DFT results

crystal & space group & case & functional & remark & result \\
\hline
SrMg$_{5}$N$_{2}$Sb$_{2}$ & I4/mmm & - & LDA & - & modulus of rigidity (Hill average) 60.50 GPa; Young's modulus E in the Hill approximation 145.2 GPa; maximum zone-centre vibrational frequency of the computational cell 497.7 cm^-1; polycrystalline Poisson's ratio ν (Hill average) 0.200; longitudinal sound speed in the polycrystalline material 5.953 km/s; transverse sound velocity v$_{t}$ of the polycrystalline aggregate 3.645 km/s \\
TiSnS$_{3}$Se & Pm & - & HSE06+D3(BJ) & - & V/N 20.9 Å^3/atom \\
Ti$_{3}$S$_{5}$O & P31m & - & r2SCAN+D3(BJ) & - & hole effective mass (harmonic mean over directions) 0.415 m₀; maximum zone-centre vibrational frequency of the computational cell 473.0 cm^-1 \\
BaMg$_{2}$Sb$_{2}$O$_{8}$ & R$\bar{3}$ & at the lattice parameters of BaMg$_{2}$As$_{2}$O$_{8}$ & GW (G0W0@HSE06) & - & theoretical direct band gap 5.203 eV \\
Cu2ZnGeTe2S2 & Fmm2 & - & SevenNet-0 (machine-learned potential) & - & modulus of rigidity (Hill average) 12.05 GPa; Young's modulus E in the Hill approximation 33.70 GPa; maximum zone-centre vibrational frequency of the computational cell 270.3 cm^-1; mixing energy relative to Cu$_{2}$ZnGeTe$_{4}$ and Cu$_{2}$ZnGeS$_{4}$ in the I$\bar{4}$2m structure 45.47 meV/atom; polycrystalline Poisson's ratio ν (Hill average) 0.398; longitudinal sound speed in the polycrystalline material 3.696 km/s \\
ordered In$_{0.5}$Ga$_{0.25}$Al$_{0.25}$As & I$\bar{4}$ & - & LDA & doubtful: it includes the strain energy of another functional's geometry & heat of formation -0.29 eV per atom \\
ordered Na$_{1.5}$Rb$_{0.5}$AgBi & Pm & - & LC-ωPBE & - & theoretical bandgap 4.43 eV \\
LaZnAl & Imma & - & SCAN+rVV10 & - & heat of formation -0.47 eV per atom \\
La2InSi2 & Immm & - & PBEsol & without LO-TO splitting & ω$_{max}$(Γ) 373 cm^-1 \\
Sc-Hg-Ga compound Sc$_{3}$HgGa$_{2}$ & P4/mmm & - & r2SCAN & - & V/N 19.6 Å^3/atom \\
potassium calcium tin sulfide K$_{2}$CaSn$_{2}$S$_{4}$ & C2/m & (100)-plane biaxial strain: +1.2% & PBEsol & doubtful & orientationally averaged electronic relative permittivity ε$_{r}$,∞ 5.777; orientationally averaged refractive index in the long-wavelength limit 2.404 \\
CaPtCuSi2 & I-4m2 & - & optPBE-vdW & - & D(E) averaged from about 0.2 eV below to about 0.2 eV above E$_{F}$ 0.455 states/eV per atom \\